Calculated properties

formula; symmetry; system; functional; remark; result
polar orthorhombic ZrO2 (space group Pca2_1) with 6.25% of the cations replaced by Y and 3.12% of the anions replaced by H; -; stress-free, one quasi-random Zr30Y2O62H2 cell; r2SCAN+rVV10; -; "average Bader charge of Y 2.23 e; average Bader charge of Zr 2.68 e; average Bader charge of O -1.35 e; average Bader charge of H -0.66 e"
HfSiO4; I41/amd; F on O's site next to Ti on Hf's site, charge -1, spin 1, about Cs symmetry, nucleus: Si with 4 O at 1.60 to 1.63 Å, 3.51 Å from the atom with the most spin; r2SCAN on HSE06 geometries; the isotropic part lacks core polarization; "isotropic hyperfine constant a(²⁹Si) -3.97 MHz; axial component b of the ²⁹Si hyperfine tensor (A∥ = a + 2b) -0.33 MHz"
3C-SiC; F-43m; Al on Si's site next to Al on Si's site, in its lowest form at each charge; HSE06; not checked against measurements; "relaxation volume for q = -1, EF at the VBM 7.5 Å^3; Ω_rel for q = -1 with EF at the conduction-band minimum 7.9 Å^3; minimum dE_f/dε over defect orientations for biaxial tensile strain in the (001) plane, q = -1, EF at the VBM -171 meV/%; maximum dE_f/dε over defect orientations for biaxial tensile strain in the (001) plane, q = -1, EF at the VBM -89 meV/%; strain derivative of the defect formation energy for uniaxial stress along [110] (tensile strain positive), charge state -1, EF at the VBM, minimum over defect orientations -95 meV/%; strain coefficient of the formation energy (tension positive) for uniaxial loading along [110] with free lateral relaxation, most positive over orientations, charge -1, Fermi level at EV 1 meV/%"
Ru2Al3; I4/mmm; interstitial S, under 1 bar of S2, if no compound forms; RPBE on rescaled r2SCAN geometries; not checked against measurements; "common logarithm of the equilibrium S-to-host atom ratio in solid solution at 100 °C -29.8; common logarithm of the equilibrium S-to-host atom ratio in solid solution at 400 °C -19.1; common logarithm of the equilibrium S-to-host atom ratio in solid solution at 800 °C -14.0"
beta-silicon nitride; -; nitrogen–silicon divacancy (V_N–V_Si), on the N site with 3 Si neighbours at a mean 1.74 Å, net spin 0 μB at charge -1 and 1 μB at charge -2, in a metastable form at charge -2; HISS; "a lower electronic state was found; one charge is never the lowest (negative U); the carrier moves to other atoms on the way, and a lower barrier may exist; one vibration describes it poorly; such barriers missed their lab check, and real ones can be far lower"; "classical activation energy for electron capture at charge -1, from the CC diagram 0.01 eV; non-radiative electron-capture barrier by Marcus theory, starting from charge state -1 0.01 eV"
gallium arsenide; F-43m; manganese on the gallium sublattice at the Ga core of a vacancy-type Frank partial, Burgers vector 1/3⟨111⟩, line along ⟨110⟩, fault plane (111), lowest core structure found, one defect per 16.0 Å of line; r²SCAN; this method missed its lab check in Si; binding energy to the dislocation in charge state 0 (positive = attractive) 0.69 eV
Si46N32C26H28 model of a-SiCN:H at 21 at% H; -; reaction Si-H + H2 → Si-H + H2 of one molecule with one Si-H bond, at one 1.49 Å bond picked as typical, with the attacked Si bonded to 1 H, 2 N and 1 C, and the leaving H to 1 Si; rev-vdW-DF2 on r2SCAN+rVV10 geometries; "not checked against measurements; the glass is a bond-switching model; this glass's gap and easiest reactions may be those of defects"; pre-reactive complex energy relative to the separated reactants (free molecule and empty glass) -0.18 eV
Ru diffusion along the coincidence interface of Cu(111) with two sheets of graphene; -; matched at 12:13 surface cells, rotated by 16.1°, graphene strained by -1.5% and -1.5%; rev-vdW-DF2; "the same calculation in r2SCAN missed its lab check; an idealized interface"; "migration energy of the substitutional ruthenium–copper vacancy complex along [-101] 1.11 eV; migration energy of the substitutional ruthenium–copper vacancy complex along [1-21] 1.11 eV; activation energy for migration of the Ru interstitial or interstitialcy along [-101] 1.16 eV; activation energy for migration of the Ru interstitial or interstitialcy along [1-21] 1.16 eV"
cubic indium phosphide; F-43m; Cd–Si defect pair (Cd_In–Si_In), charge 0, Cs symmetry, local vibrational mode: the 2nd highest of 8 found about its light atoms; r²SCAN; further local modes may be missing; "proportion of the vibrational mode's kinetic energy localised on the silicon of the defect 0.58; fractional contribution to the mode kinetic energy from a P neighbour 2.31 Å away from the Si of the defect 0.22; kinetic energy fraction of the mode localized on the larger contributor of the 2 P neighbors at 2.32 Å from the defect Si 0.09; fraction of the mode's kinetic energy on a P atom 2.32 Å from the defect's Si atom (smaller fraction of 2 such atoms) 0.07; tilt of the defect Si atom's oscillation direction away from ⟨100⟩ 26 °"
HfF4 in amorphous form; -; ligand transfer F* + SOCl2 → Cl* + SOFCl, which hands Cl to a top Hf atom (originally bonded to 6 F), 1.39 nm² cell; ωB97M-V//r2SCAN+rVV10; "r2SCAN+rVV10 missed its lab check on barriers; a lower path may exist; one site of one small amorphous model; the barrier may be largely the molecule's release from another site"; "activation energy Ea, referenced to the adsorbed state 0.83 eV; energy of the TS referenced to the separated reactants -0.23 eV; barrier for the reverse step, starting from the adsorbed products 0.19 eV; max_(i<j) (Ej − Ei) along the reaction path, including desorption 1.08 eV"
gaseous Cu(acac)(NCMe); -; name: (acetonitrile)(acetylacetonato)copper; G0W0@ωB97X-D3(BJ)//ωB97X-D3(BJ); not checked against measurements; "binding energy of occupied level 25, counted from the highest, with levels of like energy grouped 29.8 eV; binding energy of occupied level 26, counted from the highest, with levels of like energy grouped 30.3 eV"
bilayer of WSiGeN4 (N-Si-N-W-N-Ge-N from the bottom) in AbBcBbA AbBcBbA stacking; -; sites lettered from the bottom, anions in capitals; HSE06-D3(BJ) on r2SCAN+rVV10 geometries; not checked against measurements; Δφ (electrostatic potential in vacuum, above minus below) -1002.6 mV
α-bismuth telluride; -; Pb incorporated on the Bi sublattice; HSE06; -; "shortest Pb–Te bond length, q = -1 3.15 Å; magnitude of the Pb displacement from its lattice site for defect charge -1 0.02 Å"
one S atom on free-standing graphene with a single C vacancy whose 3 rim atoms are replaced by N; -; where it lands; r2SCAN+rVV10; -; "highest harmonic normal-mode frequency of the guest with all host atoms fixed 400 cm^-1; harmonic frequency of the adsorbate's 2nd highest mode (frozen substrate) 357 cm^-1; harmonic wavenumber ν̃ of the 3rd highest guest mode (rigid sheet) 277 cm^-1"
amorphous In-Zn oxide (In:Zn = 2:1); -; "O atom (bonded to 4 In and 1 Zn; to 3 In and 1 Zn without the defect; 3.10 Å from the defect) at an O vacancy (charge 0; the missing O was bonded to 3 In and 1 Zn; nearest metals In at 1.6 Å, Zn at 1.8 Å, In at 2.0 Å, In at 2.9 Å and In at 3.7 Å)"; LAK on r2SCAN geometries; "such values missed their lab check; a learned potential made the glass; includes a lasting rearrangement of the glass"; ¹⁷O quadrupole coupling C_Q (eQV_zz/h) 1.25 MHz
gaseous Cu(C14H28N3OS)2 (C14H28N3OS has SMILES CC(C)N(C(=O)N=C([S-])N(C(C)C)C(C)C)C(C)C); -; from the crystal with space group P-1, 1 formula unit per primitive cell; rev-vdW-DF2; -; lowest normal-mode frequency (harmonic) 3 cm^-1